## Cr2 Mg2 O7 (P$\bar{1}$, no. 2)
r2SCAN+U results
formation energy from the elements: -2.30 eV per atom

## Co2 In1 Tb1 (Pmma, no. 51)
r²SCAN results
formation energy from the elements: -0.30 eV per atom

## NaReO2F4 (P-421m)
r2SCAN+rVV10 results
electron effective mass in the ab plane: 13 m0

## 8H-BaMnO$_{3}$
r2SCAN+U results
formation energy relative to the convex hull: 0.0 meV per atom
density: 6.07 g/cm3
experimental value: BaMnO3 (β, hexagonal, P63/mmc): density = 6.11 g/cm³ (X-ray density)